Computed values

With r2SCAN, we obtain for rock-salt MnTe [Fm-3m] an average spin moment per Mn atom including induced moments of 4.75 μ_B.

With r2SCAN, we obtain for CaNiGe<sub>3</sub> (calcium nickel germanide) [Cmmm, no. 65] an absolute value of the nuclear quadrupole coupling constant of nickel of 17.8 MHz and a highest zero-field quadrupole resonance frequency of the Ni nuclei of 9.08 MHz.

With HSE06, we obtain for Cl1 N1 Nd2 O1 [P3m1, no. 156] (remark: 4f levels left out) a calculated minimum direct energy gap of 3.56 eV.

Calculations on BaC<sub>8</sub> (barium carbide) [P6/mmm, no. 191] with r2SCAN yield a reflectivity at 450 nm of 44 %, a reflectivity at 550 nm of 58 %, a reflectivity at 633 nm of 62 % and a reflectivity at 650 nm of 63 %.

With r2SCAN, we obtain for intermetallic Ca<sub>2</sub>ScIn<sub>3</sub> [Cmmm, no. 65] a bandwidth of hyperbolic dispersion of 0.00 eV and an average interband dielectric loss factor ε″ over the 800–2500 nm band of 23.

Calculations on Ca1 F1 Mg1 Mn1 O4 [C2/c, no. 15] with r2SCAN+U yield a pressure coefficient of the band gap dE_g/dP of 10.9 meV/GPa, a calculated band-gap deformation potential dE_g/d ln V of -0.97 eV, a calculated change in the smallest direct energy gap per unit volumetric strain of -1.14 eV, a logarithmic volume derivative of the magnetic moment of 0.12 and a bulk modulus under hydrostatic loading of 89.1 GPa.

With r2SCAN+rVV10, we obtain for Cl6 Cs2 H1 Tl1 [I4mm, no. 107] an energy above the ground-state hull of 18 meV per atom, an E<sub>coh</sub> per atom of 2.92 eV/atom, a density of 3.93 g cm⁻³ and a formation energy per atom including spin-orbit coupling of -1.503 eV/atom.

Calculations on intermetallic Cu<sub>5</sub>Au<sub>2</sub>Zn<sub>5</sub> [C2/m, no. 12] with r2SCAN yield an interband imaginary permittivity ε″ at 3 eV of 10 and an interband imaginary permittivity ε″ at 5 eV of 5.0.

Calculations on Na2Mn2TaSe6 [C2/m] with r2SCAN yield a Mn spin moment magnitude (with SOC) of 4.11 μ_B.

Calculations on intermetallic Zr<sub>6</sub>VBi<sub>2</sub> [P-62m, no. 189] with r2SCAN yield a V-site V<sub>zz</sub> of 2.77 ×10²¹ V/m², an asymmetry parameter η of the V EFG tensor of 0.26, an absolute value of the nuclear quadrupole coupling constant of vanadium of 3.48 MHz, a highest zero-field quadrupole resonance frequency of the V nuclei of 0.741 MHz, a Bi-site V<sub>zz</sub> of 4.38 ×10²¹ V/m² and an asymmetry parameter η of the Bi EFG tensor of 0.48.

With r2SCAN, we obtain for Ga2 Ge1 Se1 [I-42d, no. 122] a bulk/shear modulus ratio of 1.67, a longitudinal sound velocity of 4.59 km s⁻¹, a shear sound velocity of 2.65 km s⁻¹, a mean acoustic wave velocity of 2.94 km s⁻¹, a Debye characteristic temperature of 305 K and a minimum lattice contribution to the thermal conductivity of 0.67 W m⁻¹ K⁻¹.

With r2SCAN, we obtain for intermetallic In<sub>4</sub>GaSn [C2/m, no. 12] an In 5s electron count per atom (filled states) of 1.3, a band center ε_5s − E<sub>F</sub> of occupied In states of -4.78 eV, an In 5p electron count per atom (filled states) of 1.7, a band center ε_5p − E<sub>F</sub> of occupied In states of -3.49 eV, a Ga 4s electron count per atom (filled states) of 1.2 and a band center ε_4s − E<sub>F</sub> of occupied Ga states of -6.04 eV.